First-principles data

non-crystalline HfO2 with 6.7 surface OH groups per square nanometer, reaction O-H* + HfCl4 → O-HfCl3* + HCl at a full inhibitor layer of acetylacetone (enol) (bound by Hacac + OH* → C5H7O2* + H2O; 3.3 per nm²), slab cell with a surface area of 1.19 nm² by HSE06-D3(BJ)//r2SCAN+rVV10 (remark: not checked against measurements; one patch of a glass that a learned potential made; the top may be a constrained point on the way into the layer) => E_TS relative to the separated reactants -0.21 eV, ΔE‡ shift of the TS level by the inhibitor (inhibited − uninhibited, best site on each) 1.55 eV
dissociation of adsorbed CH3CH(CH2)CH3 into adsorbed CH3C(CH2)CH3 and H on the Al/Ir-terminated IrAl(110) surface by r2SCAN+rVV10//rev-vdW-DF2 (remark: not checked against measurements) => reaction energy with each species adsorbed separately -0.73 eV
O vacancy in amorphous In–Ga–Zn–O with a cation ratio In:Ga:Zn of 1:2:1, N = 171 atoms, sample 2 by HSE06 + transition-state theory with r2SCAN prefactors (remark: a learned potential made the glass; not checked against measurements; corrected for the glass's own relaxation) => log10 of the defect diffusion coefficient in cm²/s at 100 °C, with the Fermi level at the CBM and trapping at charge 0 -18.8, log10 of the defect diffusion coefficient in cm²/s at 200 °C, with the Fermi level at the CBM and trapping at charge 0 -15.3, log10 of the defect diffusion coefficient in cm²/s at 300 °C, with the Fermi level at the CBM and trapping at charge 0 -13.2, log10 of the defect diffusion coefficient in cm²/s at 400 °C, with the Fermi level at the CBM and trapping at charge 0 -11.7
organosilica glass (SiCOH) with Si:CH3 = 3:2 (model composition Si27C18O45H54), reaction Si-O + HF → Si-F + H-O of one molecule with one Si-O bond, single typical site: bond length 1.63 Å, Si under attack with 3 O and 1 C neighbors, departing O with 2 Si neighbors and a bond angle of 145° by PBE0-D3(BJ) on r2SCAN+rVV10 geometries (remark: not checked against measurements; the glass is a bond-switching model) => energy of the pre-reaction complex relative to the gas-phase molecule and the bare glass -0.32 eV
Zr5SiSb3 [#193], geometry optimized at the r²SCAN level by PBEsol => Sharvin conductance per unit area through the (0001) plane 0.312 ×10¹⁵ S/m², Sharvin conductance per unit area through the (10-10) plane 0.226 ×10¹⁵ S/m², Sharvin conductance per unit area through the (11-20) plane 0.226 ×10¹⁵ S/m², Sharvin conductance per unit area through the (10-11) plane 0.278 ×10¹⁵ S/m²
reaction ZrCl3(O2CH)(g) + e⁻ → ZrCl3⁺(g) + O2CH(g) + 2e⁻ by r2SCAN-D4//ωB97X-D3(BJ) (remark: not checked against measurements) => 0 K thermochemical limit for the reaction 12.77 eV
loss of one F atom from adsorbed PF2 to the Ru(0001) surface, leaving PF* and F* by optB88-vdW//rev-vdW-DF2 (remark: the same calculation in rev-vdW-DF2 missed its lab check) => E_TS − E_IS, with the adsorbed reactant as initial state 0.62 eV
the gas-phase reaction ReO3(NEtMe) → ReO3 + NEtMe by PBE0-D3(BJ) (remark: not checked against measurements) => bond strength as the dissociation enthalpy at T = 298 K 349.3 kJ/mol, entropy of reaction at 298 K and 1 bar 187 J/(mol K)